## Sn2CdBeP4 in I-4, #82
r2SCANh results
calculated bandgap energy: 1.68 eV

## Fe9Ti2Y in R-3m, #166
r2SCAN results
cell volume per atom: 13.9 Å^3/atom

## CaSe in F-43m
r2SCAN results
G-modulus: 6 GPa
E: 17 GPa

## ilmenite-type BiNaO3
HSE06 with spin-orbit coupling, on the junction's k-mesh results
calculated band gap of the junction material with spin-orbit coupling: 2.65 eV

## InCdAgPo3 in Cm, #8
r2SCAN+rVV10 results
compression modulus: 38 GPa

## In2S3 (0001) surface in R-3m, #166
r2SCAN+rVV10 results
IP: 7.11 eV

## Pd4Cr in I4/m, #87
r2SCAN results
theoretical density: 10.75 g/cm^3
energy above the lowest-energy combination of other phases: 11 meV atom⁻¹
E_coh: 4.10 eV per atom
DOS(EF): 1.00 per eV per atom

## Sn2Zn2Sb3As in C2, #5
HSE06 results
calculated smallest direct band-gap energy Eg,dir: 0.47 eV
calculated SOC-corrected band gap: 0.28 eV

## Hf3InN2 in P63/mmc, #194
r2SCAN results
G-modulus: 117 GPa
E: 290 GPa

## NiScSi (1 0 1) surface in Pnma, #62, no spin
r2SCAN results
surface energy σ: 1.51 J/m²

## ordered Hg0.5Cd0.5S in P3m1, #156, temperature: 300, grain: 20
PBEsol results
phonon thermal conductivity κph in the best heat-conducting direction at 300 K (Boltzmann transport, PBEsol functional): 2.78 W/(m·K)
average lattice thermal conductivity of the isotopically pure crystal at 300 K (BTE, PBEsol): 2.56 W/(m·K)
relative contribution of four-phonon processes to the scattering of heat-carrying modes at 300 K, from the Boltzmann transport equation with the PBEsol functional: 39.0 %
Λ50 (PBEsol phonon BTE, 300 K): 16.4 nm
lattice thermal conductivity along the a axis at 300 K from the Boltzmann transport equation with the PBEsol functional: 2.78 W/(m·K)
κph,b (300 K, PBEsol BTE): 2.78 W/(m·K)

## Ni13Mg2Ca3 in R-3m, #166
r2SCAN+rVV10 results
cell volume per atom: 13.6 Å^3/atom